Calculated properties

1. Al₅Pd₆ (space group Immm): r²SCAN nearest-neighbour Pd–Al distance 2.56 Å
2. Y2Ir3PtGe4 (space group P-4m2): r²SCAN mean atomic volume 17.8 A^3/atom
3. Rb3NaIrO4 (space group C2/c): r²SCAN antiferromagnetic transition temperature 12 K, mean-field estimate of the ordering temperature 17 K, Curie-Weiss temperature θCW -17 K, spin-wave bandwidth 3.1 meV, max. magnon speed 2.1 km s⁻¹, spin-wave velocity along the slowest direction 0.95 km s⁻¹
4. MoPt₂Zn (space group P4/mmm): r²SCAN magnitude of the Mo spin magnetic moment with spin-orbit coupling 0.49 μB